r²SCAN gives zinc nitride fluoride (I-42d) an elastic constant (C11) of 93.7 GPa, an elastic constant (C12) of 90.7 GPa, an elastic constant (C13) of 87.1 GPa, an elastic constant (C33) of 159 GPa, an elastic constant (C44) of 41.7 GPa and an elastic constant (C66) of 41.7 GPa. r²SCAN gives ZnSnTeO<sub>6</sub> (P321) an elastic constant (C11) of 283 GPa, an elastic constant (C12) of 129 GPa, an elastic constant (C13) of 111 GPa, an elastic constant (C33) of 200 GPa, an elastic constant (C44) of 61.0 GPa and an elastic constant (C14) of 15.6 GPa. r²SCAN+U and HSE06 gives ZnFeSnF<sub>6</sub> (C2) an elastic constant (C44) of 24.2 GPa, an elastic constant (C55) of 28.8 GPa, an elastic constant (C66) of 20.5 GPa, an elastic constant (C15) of -11.5 GPa, an elastic constant (C25) of 4.1 GPa and an elastic constant (C35) of -1.8 GPa. r²SCAN+rVV10 and r²SCAN predicts that C<sub>2</sub>H<sub>9</sub>Ag<sub>2</sub>N<sub>2</sub>S<sub>3</sub>Sb (Pc) has an elastic constant (C11) of 37.1 GPa, an elastic constant (C12) of 22.5 GPa, an elastic constant (C13) of 17.3 GPa, an elastic constant (C22) of 53.1 GPa, an elastic constant (C23) of 17.1 GPa and an elastic constant (C33) of 39.7 GPa. r²SCAN gives HgZn3S4 (P-43m) an elastic constant (C11) of 96.1 GPa, an elastic constant (C12) of 61.9 GPa and an elastic constant (C44) of 38.5 GPa. r²SCAN+rVV10 and r²SCAN predicts that InAl<sub>2</sub>As<sub>3</sub> (Cc) has an elastic constant (C11) of 131 GPa, an elastic constant (C12) of 46.2 GPa, an elastic constant (C13) of 37.6 GPa, an elastic constant (C22) of 131 GPa, an elastic constant (C23) of 37.6 GPa and an elastic constant (C33) of 139 GPa. r²SCAN gives Ca<sub>2</sub>ZnAsP (Cmc2<sub>1</sub>) an elastic constant (C44) of 30.1 GPa, an elastic constant (C55) of 45.1 GPa and an elastic constant (C66) of 43.3 GPa. r²SCAN predicts that Ca<sub>3</sub>P<sub>4</sub> (Fdd2) has an elastic constant (C11) of 101 GPa, an elastic constant (C12) of 30.5 GPa, an elastic constant (C13) of 25.0 GPa, an elastic constant (C22) of 100 GPa, an elastic constant (C23) of 34.2 GPa and an elastic constant (C33) of 99.9 GPa. r²SCAN gives monoclinic copper germanium sulphide an elastic constant (C11) of 145 GPa, an elastic constant (C12) of 56.9 GPa, an elastic constant (C13) of 48.0 GPa, an elastic constant (C22) of 146 GPa, an elastic constant (C23) of 48.7 GPa and an elastic constant (C33) of 143 GPa. r²SCAN+rVV10 and r²SCAN gives Sr2SnS4 (Ama2) an elastic constant (C11) of 62.0 GPa, an elastic constant (C12) of 24.2 GPa, an elastic constant (C13) of 31.9 GPa, an elastic constant (C22) of 51.7 GPa, an elastic constant (C23) of 17.3 GPa and an elastic constant (C33) of 89.3 GPa. r²SCAN predicts that bismuth magnesium titanate (R3) has an elastic constant (C11) of 215 GPa, an elastic constant (C12) of 110 GPa, an elastic constant (C13) of 36.2 GPa, an elastic constant (C33) of 144 GPa, an elastic constant (C44) of 40.4 GPa and an elastic constant (C14) of 26.0 GPa. r²SCAN+rVV10 and r²SCAN predicts that indium sulphide (Cmc2<sub>1</sub>) has an elastic constant (C44) of 3.2 GPa, an elastic constant (C55) of 25.5 GPa and an elastic constant (C66) of 16.3 GPa. r²SCAN gives caesium iodate (R3m) an elastic constant (C11) of 46.2 GPa, an elastic constant (C12) of 15.0 GPa, an elastic constant (C13) of 12.3 GPa, an elastic constant (C33) of 37.3 GPa, an elastic constant (C44) of 14.0 GPa and an elastic constant (C14) of -3.8 GPa. r²SCAN predicts that Sr<sub>2</sub>ZnZrS<sub>5</sub> (Cmc2<sub>1</sub>) has an elastic constant (C44) of 27.7 GPa, an elastic constant (C55) of 35.7 GPa and an elastic constant (C66) of 34.8 GPa. r²SCAN predicts that CaAl2SiO6 (C2) has an elastic constant (C44) of 106 GPa, an elastic constant (C55) of 74.6 GPa, an elastic constant (C66) of 91.4 GPa, an elastic constant (C15) of 25.6 GPa, an elastic constant (C25) of 21.1 GPa and an elastic constant (C35) of 6.8 GPa. r²SCAN gives CdZnSeS (R3m) an elastic constant (C11) of 90.2 GPa, an elastic constant (C12) of 41.5 GPa, an elastic constant (C13) of 41.5 GPa, an elastic constant (C33) of 117 GPa, an elastic constant (C44) of 18.8 GPa and an elastic constant (C14) of -8.4 GPa.